{"compound": "NpHICl", "space_group": "R3m", "method": "r2SCAN+rVV10", "6d-projected electron count per Np site in the occupied bands": 1.9, "5f-projected electron count per Np site in the occupied bands": 4.2, "barycentre of the filled part of the Np 5f band referenced to the valence band edge Ev [eV]": -0.14, "1s-projected electron count per H site in the occupied bands": 1.1, "barycentre of the filled part of the H 1s band referenced to the valence band edge Ev [eV]": -3.35, "5p-projected electron count per I site in the occupied bands": 5.1}
{"compound": "K4LiCe3Se8", "space_group": "R-3m", "method": "r2SCAN+rVV10", "local magnetic moment on Ce [μ_B]": 0.42}
{"compound": "BaZn3Al2", "space_group": "Cmcm", "method": "r2SCAN meta-GGA", "absolute value of the nuclear quadrupole coupling constant of aluminum [MHz]": 1.85, "maximum aluminum nuclear quadrupole resonance (NQR) frequency [MHz]": 0.497}
{"compound": "Zr3Fe3N", "space_group": "Fd-3m", "method": "r2SCAN meta-GGA", "net magnetization [μB per atom]": 0.79}
{"compound": "MnRh4Ir", "space_group": "Cmmm", "method": "r2SCAN meta-GGA", "compression modulus [GPa]": 251}
{"compound": "Li4Br3F", "space_group": "Pmn21", "method": "r2SCAN shifted to the HSE06 gap", "refractive index n (λ → ∞)": 1.66, "ion-clamped dielectric constant": 2.74, "refractive index at a wavelength of 589 nm": 1.68, "Δn (long-wavelength limit)": 0.012, "Δn(589 nm)": 0.013, "reciprocal dispersive power": 41}
{"compound": "Mg8RuCu2", "space_group": "Immm", "method": "r2SCAN meta-GGA", "absolute value of the nuclear quadrupole coupling constant of copper [MHz]": 5.37, "maximum copper nuclear quadrupole resonance (NQR) frequency [MHz]": 2.70}
{"compound": "NaCa2YCl8", "space_group": "P2/m", "method": "r2SCAN+rVV10", "cell volume per atom [Å³/atom]": 27.0}
{"compound": "C6H14Cl2FeNO5", "space_group": "P-1", "method": "r2SCAN+rVV10", "hole effective mass at 8° from the b axis [m0]": 36}
{"compound": "Sc5Rh6Au", "space_group": "Immm", "method": "r2SCAN meta-GGA", "R(450 nm) [%]": 40, "R(550 nm) [%]": 45, "R(633 nm) [%]": 51, "R(650 nm) [%]": 53}
{"compound": "Ti3Zn2Ga4", "space_group": "C2/m", "method": "r2SCAN meta-GGA", "bulk resistivity times mean free path along the axis where the product is largest [×10⁻¹⁶ Ω m²]": 54.2}
{"compound": "BaIr2Zn2", "space_group": "I4/mmm", "method": "r2SCAN meta-GGA", "cell volume per atom [Å³/atom]": 20.1}
{"compound": "TbCoC2", "space_group": "Amm2", "method": "r2SCAN meta-GGA", "wavelength of the dip in R(λ) [nm]": 570, "reflectance at the local minimum of the reflection spectrum [%]": 33}
{"compound": "Cu4GeP8", "space_group": "I41/a", "method": "r2SCAN shifted to the HSE06 gap", "computed onset energy in excess of the band gap Eg [eV]": 0.29, "photon energy at which the direct absorption coefficient reaches 10 μm⁻¹ [eV]": 2.41, "direct-transition absorption coefficient α(589 nm) [per μm]": 0.00, "maximum theoretical PV efficiency for a 0.5-micrometer-thick absorber (direct absorption only) [%]": 16.5}
{"compound": "V2Al5", "space_group": "P4/mbm", "method": "r2SCAN meta-GGA", "mean atoms-in-molecules (AIM) basin volume for V [Å^3]": 13.5, "mean atoms-in-molecules (AIM) basin volume for Al [Å^3]": 17.0}
{"compound": "CsSnI3", "space_group": "P4/mbm", "method": "r2SCAN+rVV10", "E_hull [meV per atom]": 20, "cohesive energy per atom [eV atom⁻¹]": 2.77, "density ρ [g/cm^3]": 4.58, "formation energy with SOC [eV atom⁻¹]": -1.034}